Simulation summary

O8 Ti3 Zr1 (C222, No. 21), (100) biaxial strain, ε = +2.4% by GFN1-xTB (tight binding) (remark: doubtful) => me* 1.36 m0
Ga4 In1 P5 (I-4, No. 82), in the InGa4As5 lattice by LDA => me* 0.04 m0
Ge2 O7 Sn1 Zn1 (C2, No. 5) by r²SCAN => me* 0.28 m0
O6 Sn1 Sr2 Zr1 (P4/mmm, No. 123) by AM05 (remark: doubtful) => me* 0.39 m0
Ca1 Cu2 Se4 Sn1 (I-42m, No. 121) by PBE+D3(BJ) => me* 0.08 m0
cubic perovskite lead titanate by SCAN (remark: doubtful) => me* 0.72 m0
La2 Mn2 O7 (Fd-3m, No. 227) by r2SCAN+rVV10 => me* 1.02 m0
CdMgSSe (P3m1) by GGA-PBE => me* 0.16 m0